Simulation summary

Q: What does GGA-PBE give for hexagonal Ti₂MoAlC₂ [P6₃mc, #186] (under 2.5 GPa pressure)?
A: The mean atomic volume is 12 Å³/atom.